First-principles data

According to DFT (r2SCAN), BaMg2Ga2N4 [Cm] has a rms displacement at 298 K (Ba, a) of 0.081 Å, a rms displacement at 298 K (Ba, b) of 0.077 Å, a rms displacement at 298 K (Ba, c) of 0.082 Å, a rms displacement at 298 K (Mg, a) of 0.074 Å, a rms displacement at 298 K (Mg, b) of 0.068 Å and a rms displacement at 298 K (Mg, c) of 0.079 Å.
At the DFT (r2SCAN) level, PbLa3VO8 [Cmcm] shows a rms displacement at 298 K (Pb, a) of 0.089 Å, a rms displacement at 298 K (Pb, b) of 0.074 Å, a rms displacement at 298 K (Pb, c) of 0.097 Å, a rms displacement at 298 K (La, a) of 0.073 Å, a rms displacement at 298 K (La, b) of 0.082 Å and a rms displacement at 298 K (La, c) of 0.073 Å.
According to r2SCAN+rVV10, CaCuMnTe3 [P21/m] has a rms displacement at 298 K (Ca, a) of 0.165 Å, a rms displacement at 298 K (Ca, b) of 0.106 Å, a rms displacement at 298 K (Ca, c) of 0.124 Å, a rms displacement at 298 K (Cu, a) of 0.143 Å, a rms displacement at 298 K (Cu, b) of 0.119 Å and a rms displacement at 298 K (Cu, c) of 0.133 Å.
At the DFT (r2SCAN) level, chalcopyrite MgSiN2 [I-42d] shows a rms displacement at 298 K (Mg, c) of 0.079 Å, a rms displacement at 298 K (Mg, perpendicular to c) of 0.064 Å, a rms displacement at 298 K (Si, c) of 0.054 Å, a rms displacement at 298 K (Si, perpendicular to c) of 0.052 Å, a rms displacement at 298 K (N, c) of 0.066 Å and a rms displacement at 298 K (N, perpendicular to c) of 0.060 Å.
According to DFT (r2SCAN), Rb2SnO2 [P212121] has a rms displacement at 298 K (Rb, a) of 0.163 Å, a rms displacement at 298 K (Rb, b) of 0.151 Å, a rms displacement at 298 K (Rb, c) of 0.149 Å, a rms displacement at 298 K (Sn, a) of 0.115 Å, a rms displacement at 298 K (Sn, b) of 0.119 Å and a rms displacement at 298 K (Sn, c) of 0.118 Å.
According to DFT (r2SCAN), La2CuS4 [P21/c] has a rms displacement at 298 K (La, a) of 0.097 Å, a rms displacement at 298 K (La, b) of 0.085 Å, a rms displacement at 298 K (La, c) of 0.103 Å, a rms displacement at 298 K (Cu, a) of 0.170 Å, a rms displacement at 298 K (Cu, b) of 0.181 Å and a rms displacement at 298 K (Cu, c) of 0.111 Å.
At the r2SCAN+U level, Ba3YFe2O9 [P3m1] shows a rms displacement at 298 K (Ba, c) of 0.103 Å, a rms displacement at 298 K (Ba, perpendicular to c) of 0.084 Å, a rms displacement at 298 K (Y, c) of 0.060 Å, a rms displacement at 298 K (Y, perpendicular to c) of 0.063 Å, a rms displacement at 298 K (Fe, c) of 0.060 Å and a rms displacement at 298 K (Fe, perpendicular to c) of 0.062 Å.
At the DFT (r2SCAN) level, SrCuScS3 [Cmcm] shows a rms displacement at 298 K (Sr, a) of 0.082 Å, a rms displacement at 298 K (Sr, b) of 0.095 Å, a rms displacement at 298 K (Sr, c) of 0.140 Å, a rms displacement at 298 K (Cu, a) of 0.107 Å, a rms displacement at 298 K (Cu, b) of 0.105 Å and a rms displacement at 298 K (Cu, c) of 0.101 Å.
According to DFT (r2SCAN), CaMgGe [Pnma] has a rms displacement at 298 K (Ge, a) of 0.090 Å, a rms displacement at 298 K (Ge, b) of 0.086 Å and a rms displacement at 298 K (Ge, c) of 0.092 Å.
At the DFT (r2SCAN) level, BaTiSi3O9 [P-6c2] shows a rms displacement at 298 K (O, c) of 0.101 Å and a rms displacement at 298 K (O, perpendicular to c) of 0.088 Å.
According to DFT (r2SCAN), Pb(OH)I [Pnma] has a rms displacement at 298 K (H, a) of 0.220 Å, a rms displacement at 298 K (H, b) of 0.237 Å, a rms displacement at 298 K (H, c) of 0.197 Å, a rms displacement at 298 K (I, a) of 0.149 Å, a rms displacement at 298 K (I, b) of 0.141 Å and a rms displacement at 298 K (I, c) of 0.148 Å.
According to DFT (r2SCAN), Fr2TlF3 [Cmcm] has a rms displacement at 298 K (F, a) of 0.181 Å, a rms displacement at 298 K (F, b) of 0.194 Å and a rms displacement at 298 K (F, c) of 0.190 Å.